DFT results

r2SCAN+rVV10 gives an adsorbed Mo monomer on C-modified Ru(0001) (¼ ML C) (remark: the added element's arrangement is assumed) an adatom–C bond length (shortest) at the lowest-barrier diffusion transition state of 1.98 Å, an adatom z coordinate at the saddle point of the easiest hop, with the clean surface's topmost atom at z = 0 of 0.85 Å, a Bader charge at the transition state for the most favourable hop of 0.81 e and an abs(ms) of the adatom from Hirshfeld partitioning, saddle point of the lowest-barrier hop of 0.00 μB.

r2SCAN+rVV10 predicts that Ir/graphene (single adatom) has an adatom–C bond length (shortest) at the lowest-barrier diffusion transition state of 2.02 Å, an adatom z coordinate at the saddle point of the easiest hop, with the clean surface's topmost atom at z = 0 of 2.01 Å, a Bader charge at the transition state for the most favourable hop of 0.12 e and an abs(ms) of the adatom from Hirshfeld partitioning, saddle point of the lowest-barrier hop of 0.85 μB.

r2SCAN+rVV10 gives a single Ru adatom on uncoated TaC(100) an adatom–C bond length (shortest) at the lowest-barrier diffusion transition state of 2.00 Å, an adatom z coordinate at the saddle point of the easiest hop, with the clean surface's topmost atom at z = 0 of 1.62 Å, a Bader charge at the transition state for the most favourable hop of -0.24 e and an abs(ms) of the adatom from Hirshfeld partitioning, saddle point of the lowest-barrier hop of 0.00 μB.